Calculated properties

## sapphire (aluminum(III) oxide), Ca-vacancy pair (Ca_Al–v_O), charge +2, spin 1/2, about C1 symmetry, nucleus: Ca with 8 O at 2.10 to 2.79 Å, part of the defect, 2.78 Å from the atom with the most spin
r2SCAN on HSE06 geometries results
⁴³Ca quadrupolar coupling constant CQ: -7.05 MHz
spin density integrated over the atom's Voronoi cell: -0.001 electrons